Calculated properties

Within GGA-PBEsol, the band of the bend of NH bonded to two Si (mixed with the wag of CH2 bonded to C and Si; one mode per cell) at the reacting site after the step N-H* + Si(nPr)(OMe)3 → N-Si(nPr)(OMe)2* + MeOH on β-Si₃N₄(0001) with 6.0 NH₂/nm² and 6.0 NH/nm² (1.5 nm² surface cell) (remark: not checked against measurements; the product may have lower forms; rough, from few k-points) is found to have a total in-plane IR intensity per cell (both components added) of 41 km/mol.

Within r²SCAN, H interstitial in amorphous In-Si-Zn-O (In:Si:Zn = 3:1:2) (charge -1, H bonded to an O whose neighbours are Zn at 2.02 Å, Zn at 2.10 Å, In at 2.23 Å, next O at 2.06 Å from the H) (remark: a learned potential made the glass; this method's wavenumbers just missed their lab check) is found to have a harmonic O-H stretching frequency of 3687 cm-1, an O–H distance of 0.967 Å and a net atomic charge of H from Bader analysis of 0.56 e.

An N atom (bonded to H and 2 C, and to Zr of the surface) of intact adsorbed HNMe2 on hydroxyl-covered monoclinic ZrO₂(-111) with a bridging OH density of 4.5 × 10¹⁴ cm⁻² (coverage 0.75 × 10¹⁴ cm⁻²) was studied in HSE06 ΔSCF on r²SCAN+rVV10 geometries (remark: its lab check passed, but had no case like this), where its N 1s BE (vs. E_vac of the adsorbate-free surface, one-point calibration to experiment) equals 404.69 eV.

Within r²SCAN, interstitial As in zinc-blende GaAs (F-43m) (net spin 1 μB at charge 0 and 0 μB at charge -1, in a metastable form at charge 0) (remark: such values missed their lab check) is found to have a photoluminescence linewidth at 0 K for recombination of a valence-band hole with the defect in charge state -1 of 0.10 eV.

A vanadium atom occupying a gallium lattice site in ordered Ga₀.₂₅Al₀.₇₅P (P-43m, cubic) (atomically ordered alloy) was studied in r²SCAN with HSE06 band edges (remark: such peaks were too low in GaN; this method missed its lab check on levels), where its emission peak energy for radiative electron capture in charge state +1 equals 1.81 eV.

GaSb (F-43m) (in hydrostatic tension) was studied in HSE06 on r²SCAN geometries (remark: not checked against measurements), where its ideal hydrostatic tensile strength (estimated at the r2SCAN peak strain) equals 8.10 GPa.

Within HSE06-D3(BJ)//r²SCAN+rVV10, the reaction O-H* + ZnEt2 → O-ZnEt* + C2H6 (first ligand exchange) on 4H-SiC(0001) fully terminated by OH on the top-layer Si atoms, one per atom (cell area 0.98 nm²) (remark: on the hexagonally stacked one of this polytype's two terraces) is found to have a calculated gap between the highest occupied and lowest unoccupied levels of the unreacted thin slab (surface states included) of 3.39 eV, an energy of the slab's highest occupied state with respect to vacuum prior to reaction of -6.33 eV, an energy of the slab's lowest unoccupied state relative to the vacuum level before reaction of -2.94 eV, a calculated HOMO–LUMO gap of the thin slab at the TS (including surface states) of 3.07 eV, a calculated energy gap of the reacted thin slab including surface states once any gaseous product has left of 3.38 eV and a vacuum-aligned highest occupied eigenvalue of the slab in the final state without any gas-phase product of -6.54 eV.

Within r²SCAN, a Ga atom (bonded to 4 O; 2.99 Å from the defect) at an O vacancy holding one H (charge +1; as H on metal; the missing O was bonded to 2 Ga and 1 Zn; nearest metals Zn at 1.6 Å, Ga at 1.7 Å, Ga at 3.1 Å, Ga at 3.1 Å and Ga at 3.3 Å) in non-crystalline In–Ga–Zn oxide with [In]:[Ga]:[Zn] = 1:4:1 (remark: such values missed their lab check; a learned potential made the glass) is found to have a ⁷¹Ga NMR quadrupolar coupling parameter C_Q of 11.2 MHz and a quadrupolar asymmetry parameter ηQ of 0.44.

Within optB88-vdW//rev-vdW-DF2, the reaction SiH2I2* → SiH2I* + I* on Si-terminated NbSi2(10-12) precovered with 7.8 CH3 per nm² (1.53 nm² cell) (remark: the same calculation in rev-vdW-DF2 missed its lab check on clean surfaces' barriers; the saddle has no imaginary mode on a rigid slab; the surface itself rearranges; the layer rearranges into a higher form than its reference, and a lower one may exist; may include a further rebuilding of the surface; any barrier to entering the layer is left out; an earlier saddle may be higher) is found to have a transition-state energy relative to the gas-phase reactant of 0.35 eV.

The reaction O-H* + Pt(acac)2 → O-Pt(acac)* + Hacac (first ligand exchange) on hydroxylated α-Al₂O₃(0001) surface bearing 15.3 bridging OH per nm² (cell area 1.37 nm²) was studied in HSE06-D3(BJ)//r²SCAN+rVV10 (remark: not checked against measurements), where its ΔE_ads of the pre-reaction complex (negative when bound) equals -1.70 eV, its ΔE from infinitely separated reactants to infinitely separated products equals 0.17 eV, its reaction energy ΔEr before product desorption, referenced to the separated reactants equals -0.05 eV and its energy of desorption of the volatile reaction product equals 0.22 eV.

Within RPBE//r²SCAN+rVV10, the etch step SOCl2(g) → Cl (on 2 Zn) + SOCl (on 1 O and 1 Zn), with the surface's Zn-O formed, and Zn-O parted (SOCl2 breaking its S-Cl bond) on bare (10-10) surface of wurtzite ZnO (cell area 1.34 nm²) (remark: not checked against measurements; a lower product lies off this path) is found to have a product energy relative to the separated reactants of -1.79 eV.

Within RPBE, an isolated Co adatom on the bare IrO₂(110) surface (no reaction with the surface) (remark: the same calculation in r2SCAN+rVV10 missed its lab check; may include a change of the surface itself; the thin slab distorts) is found to have an energy released on adsorbing a free atom from vacuum (positive if exothermic) of 3.11 eV.